First-principles data

[r2SCAN+rVV10] C18H17BrOTi (space group P-1, no. 2): Ti 3d orbital occupancy per atom = 2.5, titanium 3d band centre (filled states only, valence band top at zero) = -1.25 eV, H 1s orbital occupancy per atom = 0.7, hydrogen 1s band centre (filled states only, valence band top at zero) = -6.03 eV, C 2p orbital occupancy per atom = 2.8, carbon 2p band centre (filled states only, valence band top at zero) = -4.77 eV
[r2SCAN meta-GGA] PdAgAu2Sn6 (space group P21/c, no. 14): Pd 4d orbital occupancy per atom = 9.3, Pd 4d-band center vs. E_F (occupied states) = -3.60 eV, Ag 4d orbital occupancy per atom = 9.8, Ag 4d-band center vs. E_F (occupied states) = -5.39 eV, Au 5d orbital occupancy per atom = 9.6, Au 5d-band center vs. E_F (occupied states) = -5.02 eV